First-principles data

We ran SevenNet-0 (machine-learned potential) on Sr2RhFeSn2 (P-4m2) (remark: not the ground state) and found that its ΔH$_{f}$ is -0.40 eV per atom.